First-principles data

[SevenNet-l3i5 (machine-learned potential)] HfMoN2 in P-6m2, (11-20) surface, 8.9 Å film: surface energy = 1.5 J/m²
[r2SCAN] rutile ZnF2 in P42/mnm, (001) surface, 4.7 Å film: surface energy = 0.9 J/m²
[PBEsol] fluorite-type platinum dialuminide in Fm-3m, (311)-oriented surface, 10.7 Å film: surface energy = 1.9 J/m²
[LDA] B19 WIr, (100)-oriented surface, 11.1 Å film (remark: doubtful: it includes the strain energy of another functional's geometry): surface energy = 3.5 J/m²
[PET-MAD-S 1.6 (machine-learned potential)] Ta2NbC3 (tantalum niobium carbide) in Immm, (001)-oriented surface, 9.4 Å film: surface energy = 3.6 J/m²
[RPBE] C49 titanium disilicide, (100)-oriented surface, 5.3 Å film (remark: doubtful: it includes the strain energy of another functional's geometry): surface energy = 1.9 J/m²
[PET-OMat-S (machine-learned potential)] Pb3 S1 Se1 Te1 in Imm2, (010)-oriented surface, 12.6 Å film: surface energy = 0.1 J/m²
[MACE-MPA-0+D3(BJ) (machine-learned potential)] ScAlO3 in C2/m, (001) surface, 6.4 Å film: surface energy = 1.3 J/m²
[PBEsol] yttrium orthoniobate in P2/c, (001)-oriented surface, 5.3 Å film: surface energy = 0.9 J/m²
[LDA] half-Heusler MnNiAs, (110)-oriented surface, 10.0 Å film (remark: doubtful: it includes the strain energy of another functional's geometry): surface energy = 1.8 J/m²
[LDA] Se1 Te1 Zn2 in R3m, (11-20)-oriented surface, 6.3 Å film: surface energy = 0.4 J/m²
[PET-OMAD-S (machine-learned potential)] intermetallic W2Mo5 in C2/m, (100)-oriented surface, 9.4 Å film: surface energy = 3.5 J/m²
[r²SCAN+SOC] C2 N1 Nb1 Zr2 in P-3m1, (10-10)-oriented surface, 11.2 Å film (remark: doubtful: it includes the strain energy of another functional's geometry): surface energy = 3.5 J/m²
[PBE] chalcopyrite AgInS2 in I-42d, (110) surface, 6.3 Å film: surface energy = 0.3 J/m²
[SevenNet-0 (machine-learned potential)] alpha-calcium digermanide, (10-10)-oriented surface, 13.8 Å film: surface energy = 0.6 J/m²
[PBEsol] intermetallic BaAg2Ga in R-3m, (11-20)-oriented surface, 4.6 Å film: surface energy = 0.7 J/m²
[vdW-DF-cx] orthorhombic iron ditelluride, (001)-oriented surface, 7.8 Å film (remark: doubtful: it includes the strain energy of another functional's geometry): surface energy = 1.3 J/m²
[EAM (force field)] intermetallic MoAl5 in P6_322, (10-10)-oriented surface, 12.7 Å film: surface energy = 1.3 J/m²
[PET-MAD-S 1.6 (machine-learned potential)] Zr3N2 (zirconium nitride) in R-3c, (0001)-oriented surface, 5.2 Å film: surface energy = 2.6 J/m²
[LDA] MgPbO3 (magnesium lead oxide) in R3c, (11-20)-oriented surface, 5.4 Å film (remark: doubtful: it includes the strain energy of another functional's geometry): surface energy = 1.5 J/m²
[PET-OMat-S (machine-learned potential)] orthorhombic Ni3Sb, (100)-oriented surface, 4.2 Å film: surface energy = 1.2 J/m²
[PET-OMat-S (machine-learned potential)] orthorhombic nickel monogermanide in Pnma, (010)-oriented surface, 5.1 Å film: surface energy = 1.3 J/m²
[PBEsol] intermetallic CoRuAl2 in P4/mmm, (110)-oriented surface, 10.3 Å film: surface energy = 2.5 J/m²
[revPBE] rock-salt yttrium monobismuthide in Fm-3m, (001)-oriented surface, 9.5 Å film (remark: doubtful: it includes the strain energy of another functional's geometry): surface energy = 0.4 J/m²